Simulation summary

(101) face of alpha-cristobalite SiO2 carrying 4.9 hydroxyls per square nanometre as single silanols, Si atom (in Cl4Si2; bonded to Cl and Si, and to O of the surface) of the adsorbed product of the step O-Si(SiCl3)Cl2* + H → O-Si(SiCl3)Cl* + HCl (earlier: Si2Cl6 binds at O-H and loses Cl as HCl; SiCl3 = trichlorosilyl), areal coverage of 0.61 per square nanometer by HSE06 ΔSCF on r²SCAN+rVV10 geometries (remark: not checked against measurements; the product may have lower forms) → Si 2p3/2 CLS vs. the Si site with 3 Cl and one Si as bonded neighbors in gas-phase Si2Cl6 -1.42 eV
(NH2 + H)/GaN(10-10) (one Ga-NH2 bond per top Ga, one N-H bond per top N), Si atom (in C3H9Si; bonded to 3 C, and to N of the surface) of the adsorbed product of the step N-H* + SiMe3(NMe2) → N-SiMe3* + HNMe2, areal coverage of 1.01 per square nanometer by PBEsol ΔSCF on r²SCAN+rVV10 geometries (remark: not checked against measurements; the product may have lower forms) → Si 2p3/2 binding energy minus that of Si coordinated by one N and 3 C in gas-phase N-(trimethylsilyl)dimethylamine -1.29 eV
Ru(0001), with a quarter layer of O in hcp hollows (2×2), Si atom (bonded to 2 Cl, and to O and Ru of the surface) of intact adsorbed SiCl2, coverage 0.99 per nm² by RPBE ΔSCF on r²SCAN+rVV10 geometries (remark: not checked against measurements; a bond of the surface opens) → XPS chemical shift of Si 2p3/2 vs. Si bonded to 2 Cl in SiCl2(g) (adsorbate-free surface work function added) -3.26 eV
bare (110)-oriented tungsten surface, Si atom (in Cl2HSi; bonded to H and 2 Cl, and to 4 W of the surface) of reacted SiHCl3 (split into Cl2HSi (on W) and Cl (on W)), areal coverage of 0.88 per square nanometer by PBEsol ΔSCF on r²SCAN+rVV10 geometries (remark: not checked against measurements; other products may be lower) → vacuum-referenced Si 2p3/2 BE shift (WF of the adsorbate-free surface added) from Si coordinated to H and 3 Cl in SiHCl3 vapor -3.85 eV
bare α-Al2O3 (0001) substrate, Si atom (in H5Si2; bonded to 2 H and Si, and to O of the surface) of reacted Si2H6 (split into H5Si2 (on O) and H (on Al)), areal coverage of 0.73 per square nanometer by PBEsol ΔSCF on r²SCAN+rVV10 geometries (remark: not checked against measurements; other products may be lower) → Si 2p3/2 CLS vs. the Si site with 3 H and one Si as bonded neighbors in gas-phase Si2H6 0.27 eV
F-terminated Si(100)-(2×1) (one F per dimer atom), Si atom (bonded to 3 C and N) of intact adsorbed SiMe3(NMe2), areal coverage of 0.85 per square nanometer by PBEsol ΔSCF on r²SCAN+rVV10 geometries (remark: not checked against measurements) → Si 2p3/2 binding energy minus that of Si coordinated by one N and 3 C in gas-phase N-(trimethylsilyl)dimethylamine 1.31 eV
amorphous HfO2 with 6.7 OH per nm², Si atom (in C3H9Si; bonded to 3 C, and to O of the surface) of the adsorbed product of the step O-H* + SiMe3(NMe2) → O-SiMe3* + HNMe2, coverage 0.84 per nm² by r²SCAN ΔSCF on r²SCAN+rVV10 geometries (remark: not checked against measurements; one small patch, and a learned potential made the glass; the product may have lower forms) → Si 2p3/2 binding energy minus that of Si coordinated by one N and 3 C in gas-phase N-(trimethylsilyl)dimethylamine -0.72 eV, initial-state part of the Si 2p3/2 shift (relative to Si bonded to N and 3 C in gaseous SiMe3(NMe2)) 0.10 eV, final-state (screening) part of the Si 2p3/2 shift (relative to Si bonded to N and 3 C in gaseous SiMe3(NMe2)) -0.82 eV
bare (010) surface of NiSi (space group Pnma, b < a and b < c), Si atom (bonded to 3 C and Cl) of intact adsorbed SiMe3Cl, areal coverage of 0.89 per square nanometer by r²SCAN ΔSCF on r²SCAN+rVV10 geometries (remark: not checked against measurements; the thin slab distorts; the surface is metastable, as it has a lower form; at best metastable, as a reacted form is lower; the hole is probably overscreened in this small cell) → Si 2p3/2 core-level shift relative to Si bonded to 3 C and Cl in gas-phase SiMe3Cl (adsorbate-free surface's work function added) -0.62 eV, final-state (screening) part of the Si 2p3/2 shift (relative to Si bonded to 3 C and Cl in gaseous SiMe3Cl, after adding the adsorbate-free surface's work function) -1.69 eV
β-Si3N4(0001) slab terminated by 6.0 NH2 and 6.0 NH per square nanometer of surface, Si atom (bonded to 2 H and 2 I, and to N of the surface) of intact adsorbed SiH2I2, areal coverage of 0.67 per square nanometer by PBEsol ΔSCF on r²SCAN+rVV10 geometries (remark: not checked against measurements) → Si 2p3/2 core-level shift relative to Si bonded to 2 H and 2 I in gas-phase SiH2I2 -2.85 eV
bare, unpassivated (001) surface of the C54 polymorph of TiSi2, Si atom (in Cl2Si2; bonded to Cl and Si, and to 2 Si and 2 Ti of the surface; one of 2 alike) of reacted Si2Cl6 (split into Cl2Si2 (on Si and Ti), 3 × Cl (on Ti) and Cl (on Si and Ti)), areal coverage of 0.64 per square nanometer by PBEsol ΔSCF on r²SCAN+rVV10 geometries (remark: not checked against measurements; the thin slab distorts; the surface is metastable, as it has a lower form; other products may be lower) → EB(Si 2p3/2) + Φ(adsorbate-free surface) − EB(Si 2p3/2, Si bonded to 3 Cl and Si in Si2Cl6 gas) -5.29 eV
bare NiAl(110), Si atom (bonded to 3 H, and to 2 Ni of the surface; one of 2 alike) of intact adsorbed Si2H6, coverage 1.08 per nm² by PBEsol ΔSCF on r²SCAN+rVV10 geometries (remark: not checked against measurements; partly dissociated, with a bond stretched by over 18%) → EB(Si 2p3/2) + Φ(adsorbate-free surface) − EB(Si 2p3/2, Si bonded to 3 H and Si in Si2H6 gas) -1.88 eV
clean RuAl(110), Si atom (bonded to 3 H and N) of intact adsorbed SiH3(NiPr2), areal coverage of 1.00 per square nanometer by PBEsol ΔSCF on r²SCAN+rVV10 geometries (remark: not checked against measurements; at best metastable, as a reacted form is lower; the hole is probably overscreened in this small cell; a charge-transfer final state, so the main line may lie higher) → Si 2p3/2 XPS chemical shift vs. Si bonded to 3 H and N in the free SiH3(NiPr2) molecule, corrected by adding the work function of the surface without the adsorbate -0.56 eV
clean TiN(100), Si atom (bonded to 4 H, and to N of the surface) of intact adsorbed SiH4, areal coverage of 0.86 per square nanometer by RPBE ΔSCF on r²SCAN+rVV10 geometries (remark: not checked against measurements) → XPS chemical shift of Si 2p3/2 vs. Si bonded to 4 H in SiH4(g) (adsorbate-free surface work function added) -3.12 eV
bare (111)-oriented iridium surface, Si atom (bonded to 3 C and Cl) of intact adsorbed SiMe3Cl, areal coverage of 0.98 per square nanometer by PBEsol ΔSCF on r²SCAN+rVV10 geometries (remark: not checked against measurements; at best metastable, as a reacted form is lower) → Si 2p3/2 core-level shift relative to Si bonded to 3 C and Cl in gas-phase SiMe3Cl (adsorbate-free surface's work function added) -0.41 eV